Relaxed structures from a DFT study of Mg on Si's site next to a vacancy of C in SiC (P63mc); 4H polytype

They can include metastable forms, forms that only their symmetry keeps from distorting, and reference structures, such as a clean host or a free molecule. Many lattices were held, and may come from another functional. Learned potentials proposed many of the starting structures, and made any amorphous part.

A supercell with the defect (47 C, 1 Mg and 47 Si atoms, charge -2), relaxed in r2SCAN:
95
Lattice="9.2337 5.3311 0 -9.2337 5.3311 0 0 5.3311 10.0772" pbc="T T T"
Si -1.548 2.655 0.001
Si 6.295 5.215 0.093
Si -1.589 8.184 0.078
C -1.533 2.664 1.894
C 1.55 2.67 1.876
C -6.147 5.337 1.878
C -3.074 5.338 1.887
C 0 5.339 1.887
C 3.083 5.327 1.886
C 1.538 8.003 1.891
C 4.621 7.992 1.889
C 0.008 10.664 1.89
C 6.167 5.351 1.963
C -4.582 8.019 1.992
C -1.518 8.001 1.954
Si 0.019 1.78 2.513
Si -4.612 4.449 2.509
Si -1.54 4.449 2.511
Si 1.546 4.44 2.506
Si 4.625 4.425 2.543
Si -6.11 7.135 2.493
Si -3.088 7.125 2.539
Si 0.006 7.107 2.534
Si 3.077 7.099 2.508
Si 6.159 7.116 2.537
Si 1.553 9.784 2.518
Si -1.526 9.778 2.558
C -1.533 4.442 4.404
C 1.538 4.436 4.404
C -6.158 7.108 4.41
C -3.061 7.101 4.434
C 0.008 7.099 4.422
C 3.068 7.1 4.392
C 6.158 7.117 4.423
C -4.614 9.788 4.444
C -1.527 9.773 4.441
C 1.541 9.773 4.417
C 4.617 9.773 4.403
C 0.007 12.434 4.403
Si -3.074 5.326 5.039
Si 0.003 5.326 5.036
Si 3.074 5.33 5.038
Si -7.691 7.991 5.034
Si -4.613 7.994 5.038
Si 1.539 7.992 5.036
Si 4.604 7.993 5.031
Si 7.699 8 5.033
Si 3.083 10.671 5.034
Si -1.535 7.988 5.051
Si -3.073 10.67 5.05
Si 0.005 10.666 5.054
C -0.007 5.326 6.922
C -4.617 7.985 6.939
C -1.543 7.989 6.934
C 1.517 7.99 6.911
C 4.558 7.964 6.876
C -6.178 10.646 6.913
C -3.069 10.662 6.922
C -0.005 10.666 6.945
C 3.082 10.669 6.911
C 6.157 10.657 6.901
C -1.529 13.325 6.894
C 1.531 13.325 6.922
Si 6.112 8.848 7.538
Si -1.552 6.204 7.555
Si 1.535 6.219 7.553
Si -6.161 8.875 7.562
Si -3.08 8.886 7.566
Si -0.012 8.885 7.566
Si 3.048 8.891 7.557
Si -4.632 11.525 7.558
Si 4.636 11.521 7.567
Si -1.555 11.582 7.571
Si 1.542 11.552 7.564
Si -0.016 14.212 7.551
C -1.517 6.204 9.449
C 1.55 6.227 9.447
C 2.948 8.971 9.374
C -4.611 11.4 9.376
C -0.008 14.245 9.443
C -6.161 8.844 9.458
C -3.066 8.862 9.461
C -0.043 8.898 9.459
C 4.679 11.456 9.468
C -1.592 11.649 9.468
C 1.526 11.578 9.459
Mg 4.778 8.093 9.915
Si 0.025 5.344 10.07
Si 1.553 8.027 10.051
Si 3.07 10.637 10.059
Si -6.124 10.66 10.052
Si -3.104 10.671 10.059
Si -0.026 10.707 10.073
Si 1.52 13.329 10.076
Si 4.639 13.286 10.074

A supercell with the defect (47 C, 1 Mg and 47 Si atoms, charge -2), relaxed in HSE06:
95
Lattice="9.2337 5.3311 0 -9.2337 5.3311 0 0 5.3311 10.0772" pbc="T T T"
Si -1.549 2.653 0
Si 6.297 5.212 0.095
Si -1.587 8.187 0.082
C -1.533 2.663 1.893
C 1.549 2.67 1.876
C -6.148 5.337 1.878
C -3.074 5.338 1.887
C 0 5.339 1.887
C 3.083 5.327 1.886
C 1.538 8.003 1.891
C 4.621 7.992 1.888
C 0.008 10.664 1.89
C 6.168 5.351 1.964
C -4.582 8.019 1.997
C -1.517 8.001 1.955
Si 0.018 1.78 2.513
Si -4.613 4.449 2.508
Si -1.54 4.449 2.511
Si 1.546 4.44 2.505
Si 4.625 4.426 2.545
Si -6.111 7.135 2.495
Si -3.087 7.125 2.54
Si 0.006 7.107 2.534
Si 3.077 7.099 2.507
Si 6.16 7.116 2.537
Si 1.553 9.784 2.518
Si -1.526 9.778 2.559
C -1.533 4.442 4.403
C 1.538 4.436 4.403
C -6.159 7.107 4.41
C -3.061 7.1 4.434
C 0.008 7.099 4.422
C 3.067 7.099 4.391
C 6.158 7.117 4.422
C -4.614 9.789 4.445
C -1.527 9.773 4.442
C 1.541 9.773 4.417
C 4.617 9.773 4.402
C 0.006 12.433 4.403
Si -3.074 5.326 5.038
Si 0.003 5.326 5.036
Si 3.073 5.33 5.037
Si -7.692 7.991 5.034
Si -4.613 7.994 5.037
Si 1.539 7.992 5.036
Si 4.604 7.993 5.029
Si 7.698 8 5.032
Si -3.073 10.67 5.05
Si 3.083 10.671 5.034
Si -1.535 7.988 5.051
Si 0.004 10.666 5.055
C -0.007 5.326 6.922
C -4.617 7.984 6.94
C -1.543 7.989 6.935
C 1.517 7.991 6.911
C 4.558 7.964 6.874
C -6.178 10.646 6.913
C -3.069 10.663 6.923
C -0.005 10.667 6.946
C 3.082 10.669 6.911
C 6.157 10.657 6.9
C -1.529 13.325 6.893
C 1.531 13.325 6.923
Si 6.111 8.848 7.538
Si -1.553 6.203 7.554
Si 1.535 6.219 7.553
Si -6.161 8.875 7.561
Si -3.08 8.886 7.566
Si -0.012 8.885 7.566
Si 3.049 8.891 7.555
Si -4.632 11.526 7.556
Si 4.637 11.52 7.567
Si -1.556 11.584 7.571
Si 1.542 11.552 7.565
Si -0.016 14.212 7.55
C -1.517 6.202 9.449
C 1.55 6.227 9.447
C 2.944 8.973 9.372
C -4.612 11.396 9.374
C -0.008 14.245 9.444
C -6.161 8.842 9.458
C -3.066 8.861 9.461
C -0.045 8.899 9.46
C 4.683 11.452 9.469
C 1.525 11.579 9.459
C -1.594 11.655 9.47
Mg 4.77 8.088 9.917
Si 0.025 5.344 10.07
Si 1.55 8.028 10.05
Si 3.07 10.638 10.058
Si -6.125 10.657 10.051
Si -3.103 10.67 10.058
Si -0.027 10.709 10.072
Si 1.519 13.33 10.075
Si 4.64 13.283 10.073

A supercell with the defect (47 C, 1 Mg and 47 Si atoms, charge -2), relaxed in PBEsol:
95
Lattice="9.2337 5.3311 0 -9.2337 5.3311 0 0 5.3311 10.0772" pbc="T T T"
Si -1.551 2.651 0.001
Si 1.515 7.999 -0.001
Si 6.285 5.212 0.086
Si -1.596 8.177 0.073
C -1.533 2.662 1.894
C 1.549 2.669 1.876
C -6.149 5.337 1.879
C -3.073 5.337 1.887
C 0 5.338 1.886
C 3.083 5.328 1.887
C 1.538 8.003 1.891
C 4.621 7.993 1.888
C 0.007 10.663 1.89
C 6.164 5.35 1.959
C -4.583 8.018 1.993
C -1.519 7.998 1.95
Si 0.018 1.779 2.514
Si -4.613 4.449 2.508
Si -1.539 4.448 2.512
Si 1.546 4.44 2.505
Si 4.624 4.427 2.544
Si -6.113 7.134 2.493
Si -3.085 7.123 2.541
Si 0.007 7.106 2.533
Si 3.077 7.1 2.509
Si 6.159 7.116 2.535
Si 1.552 9.783 2.519
Si -1.528 9.776 2.554
C -1.532 4.442 4.404
C 1.539 4.436 4.403
C -6.158 7.108 4.408
C -3.06 7.1 4.435
C 0.009 7.099 4.421
C 3.07 7.101 4.393
C 6.159 7.117 4.422
C -4.613 9.789 4.444
C -1.527 9.772 4.439
C 1.542 9.773 4.417
C 4.618 9.773 4.402
C 0.007 12.433 4.403
Si -3.073 5.324 5.04
Si 0.004 5.326 5.036
Si 3.074 5.331 5.038
Si -7.691 7.992 5.034
Si -4.612 7.994 5.035
Si -1.533 7.988 5.05
Si 1.541 7.992 5.036
Si 4.607 7.995 5.032
Si 7.699 8.001 5.032
Si -3.072 10.671 5.048
Si 3.083 10.672 5.033
Si 0.005 10.666 5.054
C -0.006 5.326 6.923
C -4.617 7.985 6.938
C -1.542 7.99 6.934
C 1.519 7.991 6.912
C 4.565 7.968 6.882
C -6.177 10.648 6.914
C -3.069 10.663 6.922
C -0.005 10.667 6.946
C 3.083 10.669 6.911
C 6.157 10.657 6.903
C -1.528 13.326 6.896
C 1.532 13.326 6.922
Si 6.12 8.853 7.54
Si -1.552 6.206 7.554
Si 1.535 6.22 7.554
Si -6.161 8.877 7.561
Si -3.08 8.887 7.566
Si -0.011 8.885 7.566
Si 3.051 8.892 7.555
Si -4.631 11.528 7.556
Si 4.635 11.524 7.567
Si -1.554 11.581 7.572
Si 1.543 11.552 7.565
Si -0.014 14.212 7.551
C -1.523 6.2 9.448
C 1.547 6.226 9.448
C 2.95 8.972 9.376
C -4.611 11.402 9.378
C -0.014 14.243 9.442
C -6.162 8.844 9.458
C -3.067 8.863 9.461
C -0.044 8.896 9.46
C 4.681 11.456 9.468
C 1.525 11.578 9.459
C -1.592 11.651 9.469
Mg 4.778 8.093 9.923
Si 0.02 5.341 10.071
Si 1.55 8.025 10.052
Si 3.07 10.642 10.061
Si -6.128 10.658 10.053
Si -3.1 10.669 10.061
Si -0.027 10.707 10.072
Si 4.638 13.285 10.073

A supercell with the defect (47 C, 1 Mg and 47 Si atoms, charge -2), relaxed in RPBE:
95
Lattice="9.2337 5.3311 0 -9.2337 5.3311 0 0 5.3311 10.0772" pbc="T T T"
Si -1.551 2.651 0.001
Si 6.292 5.199 0.085
Si -1.603 8.189 0.071
C -1.533 2.662 1.894
C 1.549 2.669 1.876
C -6.149 5.337 1.879
C -3.074 5.337 1.887
C 0 5.338 1.886
C 3.083 5.328 1.887
C -1.52 7.998 1.95
C 1.537 8.003 1.891
C 4.62 7.992 1.888
C 0.007 10.664 1.89
C 6.164 5.349 1.959
C -4.583 8.018 1.988
Si 0.018 1.779 2.514
Si -4.613 4.449 2.508
Si -1.54 4.448 2.511
Si 1.546 4.44 2.505
Si 4.624 4.426 2.543
Si -6.112 7.134 2.492
Si -3.086 7.123 2.539
Si 0.006 7.107 2.532
Si 3.077 7.1 2.509
Si 6.159 7.115 2.535
Si 1.552 9.783 2.519
Si -1.528 9.776 2.553
C -1.532 4.442 4.403
C 1.539 4.436 4.403
C -6.158 7.108 4.407
C -3.06 7.099 4.435
C 0.008 7.099 4.421
C 3.07 7.101 4.393
C 6.159 7.116 4.422
C -4.613 9.789 4.444
C -1.527 9.772 4.439
C 1.541 9.774 4.417
C 4.617 9.773 4.402
C 0.006 12.434 4.404
Si -3.073 5.324 5.04
Si 0.004 5.326 5.036
Si 3.074 5.331 5.038
Si -7.691 7.992 5.033
Si -4.612 7.994 5.036
Si -1.533 7.988 5.049
Si 1.54 7.992 5.036
Si 4.607 7.995 5.032
Si 7.698 8.001 5.033
Si -3.072 10.67 5.048
Si 3.083 10.672 5.033
Si 0.004 10.666 5.055
C -0.006 5.326 6.922
C -4.617 7.985 6.939
C -1.542 7.99 6.935
C 1.519 7.991 6.912
C 4.565 7.968 6.883
C -6.177 10.648 6.914
C -3.069 10.663 6.922
C -0.005 10.667 6.947
C 3.083 10.67 6.911
C 6.158 10.655 6.904
C -1.529 13.327 6.897
C 1.532 13.326 6.922
Si -1.552 6.205 7.554
Si 1.535 6.219 7.554
Si -6.16 8.876 7.562
Si -3.08 8.887 7.566
Si -0.011 8.885 7.567
Si 3.051 8.892 7.557
Si 6.119 8.852 7.55
Si -4.63 11.527 7.558
Si 4.636 11.522 7.568
Si -1.555 11.582 7.573
Si 1.543 11.552 7.565
Si -0.014 14.213 7.551
C -1.522 6.2 9.447
C 1.548 6.226 9.448
C 2.952 8.969 9.377
C -4.611 11.405 9.379
C -0.013 14.243 9.442
C -6.162 8.843 9.459
C -3.067 8.863 9.461
C -0.044 8.897 9.461
C 4.684 11.451 9.469
C 1.526 11.577 9.459
C -1.594 11.655 9.47
Mg 4.787 8.099 9.916
Si 0.021 5.342 10.071
Si 1.551 8.026 10.052
Si 3.071 10.64 10.06
Si -6.127 10.659 10.053
Si -3.101 10.67 10.06
Si -0.028 10.709 10.071
Si 1.515 13.33 10.076
Si 4.639 13.283 10.073
